Formula; Symmetry; observed; Method; Result
In4Sn(PF6)4Cl2; C2; -; r2SCAN+rVV10; "density 3.45 g/cm3; ΔE vs. competing phases 71 meV atom⁻¹; atomization energy per atom 4.00 eV/atom"
Sc2SbTe; P4/mmm; -; r2SCAN+rVV10; "density 5.61 g/cm3; ΔE vs. competing phases 40 meV atom⁻¹; atomization energy per atom 4.68 eV/atom; electronic DOS g(EF) 0.47 per eV per atom"
AlSBr; P2_13; -; r²SCAN; "density 2.75 g/cm3; atomization energy per atom 3.87 eV/atom"
ordered Cd0.375Zn0.625Br2; C2; -; r2SCAN+rVV10; "density 4.47 g/cm3; ΔE vs. competing phases 36 meV atom⁻¹; atomization energy per atom 2.49 eV/atom"
LiAl2PS2; Pnnm; -; r²SCAN; "density 2.13 g/cm3; ΔE vs. competing phases 20 meV atom⁻¹; atomization energy per atom 4.22 eV/atom"
nitrosyl fluoride; P2_12_12_1; NOF (solid): density 1.719 g/cm³ (solid, below melting point); r2SCAN+rVV10; "density 2.03 g/cm3; ΔE vs. competing phases -18 meV atom⁻¹; atomization energy per atom 3.35 eV/atom"
ordered In1.5Al0.5F3; R-3; -; r²SCAN; "density 4.78 g/cm3; ΔE vs. competing phases 64 meV atom⁻¹; atomization energy per atom 4.20 eV/atom"
TiGeSi; Fdd2; -; r²SCAN; "density 5.53 g/cm3; ΔE vs. competing phases 97 meV atom⁻¹; atomization energy per atom 4.84 eV/atom; electronic DOS g(EF) 0.36 per eV per atom"
full-Heusler Co2MnSi; -; -; r²SCAN; "density 7.67 g/cm3; ΔE vs. competing phases -73 meV atom⁻¹; atomization energy per atom 4.81 eV/atom; electronic DOS g(EF) 0.28 per eV per atom"
La3Os intermetallic; Pnma; -; r²SCAN; "density 8.03 g/cm3; ΔE vs. competing phases 20 meV atom⁻¹; atomization energy per atom 5.13 eV/atom; electronic DOS g(EF) 1.12 per eV per atom"
RbBa3O2 (rubidium barium oxide); P2_1/m; -; r²SCAN; "density 2.73 g/cm3; ΔE vs. competing phases 39 meV atom⁻¹; atomization energy per atom 3.90 eV/atom; electronic DOS g(EF) 0.35 per eV per atom"
CoNi intermetallic; Pmma; -; r²SCAN; "density 9.21 g/cm3; ΔE vs. competing phases -9 meV atom⁻¹; atomization energy per atom 4.69 eV/atom; electronic DOS g(EF) 0.54 per eV per atom"